DFT (r2SCAN) run on Pd2Sn4Sb (space group #166), Ag-for-Pd substitution (AgPd), 1/8 substitution finished: density of states within about 0.4 eV of the Fermi energy = 0.434 states/eV per atom
DFT-PBEsol run on ScSnO2 (space group #166), neutral Sn vacancy defect (VSn), 28 atoms per supercell finished: density of states within about 0.4 eV of the Fermi energy = 0.104 states/eV per atom
SOGGA run on IrCo2NiAl4 (space group R-3m), Zn substituting for Al (next to 6 Al, 4 Co, 3 Ir and 1 Ni), 1 in 16 finished: density of states within about 0.4 eV of the Fermi energy = 0.473 states/eV per atom, spin polarization around the Fermi energy = 8.36 %, net spin magnetic moment per cell = 4.571 μ_B, maximum atom-resolved spin moment = 0.465 μ_B
rev-vdW-DF2 run on TaW3SSe7 (space group #6) finished: density of states within about 0.4 eV of the Fermi energy = 0.275 states/eV per atom
vdW-DF3-opt2 run on MgRh2PtB (space group #123), Ga-for-B substitution (GaB), 1/8 substitution finished: density of states within about 0.4 eV of the Fermi energy = 0.662 states/eV per atom
AM05 run on La2AuGa7 (space group #115) finished: density of states within about 0.4 eV of the Fermi energy = 0.312 states/eV per atom
hybrid DFT (HSE06) run on Pd3Al (space group P4/mbm) finished: density of states within about 0.4 eV of the Fermi energy = 0.392 states/eV per atom
r2SCAN+rVV10 run on LiMn3S4F2 (space group #164) finished: density of states within about 0.4 eV of the Fermi energy = 0.279 states/eV per atom, spin polarization around the Fermi energy = 80.00 %, maximum atom-resolved spin moment = 4.166 μ_B